Computed values

According to HSE06 hybrid DFT, Na3Ca2PaSe6 [C2/m] has a computed direct band gap of 3.02 eV, a computed electronic band gap E_g with SOC included of 2.84 eV and a computed smallest direct gap including spin–orbit coupling (SOC) of 2.87 eV.

At the r2SCAN meta-GGA level, CaLa6Mg2 [C2/m] shows a magnetic moment of 0.04 μ_B/atom.

At the r2SCAN+U level, VHP2O7 [P21] shows a m_e* along b of 14 m_0 and a m_e* at 17° from the ab-plane normal of 34 m_0.

At the r2SCAN+U shifted to the HSE06 gap level, LiAlVF6 [P-31c] shows a direct-transition absorption onset at α = 1 × 10⁴ cm⁻¹ of 6.32 eV, a computed absorption onset energy minus bandgap of 1.58 eV, a direct-transition absorption onset at α = 10 × 10⁴ cm⁻¹ of 9.90 eV, an absorption coefficient at 589 nm from direct transitions of 0.00 per μm and a maximum theoretical PV efficiency for a 0.5-micrometer-thick absorber (direct absorption only) of 0.0 %.

According to r2SCAN meta-GGA, Sr3Mg7Pt4 [C2/m] has an elastic tensor component C46 of 1.4 GPa.

According to r2SCAN meta-GGA, MgPt2Si2 [C2/m] has an electronic DOS at the Fermi energy of 0.26 per eV per atom.

At the r2SCAN meta-GGA level, CuAu2Zn6 [C2/m] shows an elastic tensor component C44 of 52.4 GPa, an elastic tensor component C55 of 28.7 GPa, an elastic tensor component C66 of 56.2 GPa, an elastic tensor component C15 of 13.5 GPa, an elastic tensor component C25 of -6.2 GPa and an elastic tensor component C35 of -9.9 GPa.

At the r2SCAN meta-GGA level, La5Cu2Ge [I4/mcm] shows a computed band gap of 0.00 eV.